DFT results

According to DFT-PBEsol, MgPd2Ga in P63/mmc has a bulk resistivity at room temperature of 9.1 micro-ohm cm.